Computed values

An O atom (bonded to 1 In, 1 Ga and 2 Zn; 3.40 Å from the defect) at an O vacancy (charge +2; the missing O was bonded to 1 Ga and 2 Zn; nearest metals Ga at 2.0 Å, Ga at 3.0 Å, Zn at 3.0 Å, Zn at 3.0 Å and Ga at 3.1 Å) in amorphous InGaZnO4 (cooled at 270 K/ps) was studied in LAK on r2SCAN geometries (remark: such values missed their lab check; a learned potential made the glass; includes a lasting rearrangement of the glass; the sign means little, as η is near 1), where its nuclear quadrupole coupling constant C_Q of ¹⁷O equals 1.63 MHz.